Simulation summary

1. Ta<sub>5</sub>Mn<sub>4</sub>Rh (space group P4/mmm): DFT (r2SCAN) (remark: doubtful: two programs disagree under PBEsol) lattice constant c 15.57 Å